crystal  space group  system  theory  avg. transverse strain εT [%]
trigonal ordered LiNbSe₁.₅S₀.₅  P3m1  ε_[11-20] = +1.5%, uniaxial  HSE06  -0.332
B4P3Sb  P3m1  +1% uniaxial strain along [1-100]  r²SCAN  -0.102
dhcp palladium  -  ε_[11-20] = +1.6%, uniaxial  r²SCAN  -0.706
Hf2Ti2O  P4/mmm  -1% uniaxial strain along [110]  r²SCAN  0.220
tetragonal ClO₃ScSr₂  P4/nmm  ε_[110] = +1.5%, uniaxial  r²SCAN  -0.355
delta-GaSe  P63mc  -2% uniaxial strain along [1-100]  r²SCAN+D3(BJ)  0.438
tetragonal palladium selenide Pd₄Se  P-42₁c  ε_[001] = +3.6%, uniaxial  r²SCAN  -1.433
triclinic F₂NiO₂  P-1  ε_[010] = +2.4%, uniaxial  r²SCAN+rVV10  -0.607
trigonal ordered In₀.₂₅Ga₀.₇₅P₀.₂₅Sb₀.₇₅  P3m1  ε_[0001] = +2%, uniaxial  r²SCAN  -0.353
rhombohedral perovskite CuLaO₃  -  ε_[0001] = +2.4%, uniaxial  r²SCAN  -0.752
rhombohedral ordered In₀.₇₅Ga₀.₂₅P₀.₇₅Sb₀.₂₅  R3m  ε_[1-100] = +1.5%, uniaxial  r²SCAN  -0.378
rhombohedral calcium nickel oxide CaNi₄O₈  R-3m  ε_[0001] = -1.5%, uniaxial  r²SCAN  0.189